hcp Ru, (11$\bar{2}$1)[1$\bar{1}$00] symmetric tilt GB, pulled along its normal at 0 K with the lateral lattice held, 40-site bicrystal 4.7 Å across at its narrowest with boundaries 13 Å apart, 450 eV cutoff, strain counted from the clean bicrystal's length by r2SCAN meta-GGA (remark: not fully relaxed) -> centre-to-nearest-nucleus radius of the biggest void at 15% elongation 2.6 Å, largest in-plane relative displacement of adjacent atoms at 15% strain 0.8 Å
fcc Cu Σ5(310)[001] STGB (Ge on a host site at the boundary), one Ge atom per 0.20 nm² of boundary, pulled along its normal at 0 K with the lateral lattice held, 40-site bicrystal 3.6 Å across at its narrowest with boundaries 12 Å apart, strain counted from the clean bicrystal's length by r2SCAN meta-GGA (remark: not fully relaxed) -> centre-to-nearest-nucleus radius of the biggest void at 21% elongation 2.8 Å, largest in-plane relative displacement of adjacent atoms at 21% strain 2.2 Å